Simulation summary

| Crystal | Symmetry | Case | Functional | Work function φ [eV] |
|---|---|---|---|---|
| Heusler ScPd2Al | Fm-3m | (111) surface, ending in half a plane of Pd over Al | r2SCAN meta-GGA | 4.39 |